crystal & case & functional & result \\
\hline
monoclinic hafnium(IV) oxide & W at the Hf position next to Si at the Hf position, charge +1, spin 1/2, about C1 symmetry, nucleus: Si with 4 O at 1.64 to 1.71 Å, part of the defect, 3.82 Å from the atom with the most spin & r2SCAN on HSE06 geometries & atomic spin population (Voronoi partitioning) 0.000 electrons \\
4H-carborundum & C self-interstitial next to Ti at the Si position, 4H polytype, charge -1, spin 1/2, on the quasi-cubic site of Si, about Cs symmetry, nucleus: Si with 4 C at 1.85 to 1.90 Å, 2.89 Å from the atom with the most spin, mean of 2 alike & HSE & atomic spin population (Voronoi partitioning) 0.004 electrons; net s-electron spin within the atom's projector augmented-wave sphere 0.002 electrons; p-orbital spin population in the atom's PAW sphere 0.001 electrons \\